GW (G0W0 from r2SCAN) gives ordered In0.2Ga0.8Sb in Imm2, orthorhombic a median energy of optical transitions of 3.803 eV.

DFT-r2SCAN predicts that GaAl5As6 (gallium aluminum arsenide) in P-4m2, tetragonal has a median energy of optical transitions of 4.830 eV.

DFT-r2SCAN gives CaSnP2O8 in C2/m, monoclinic a median energy of optical transitions of 12.32 eV.

DD-r2SCANH gives Y4N2STe2 in C2/m, monoclinic a median energy of optical transitions of 5.969 eV.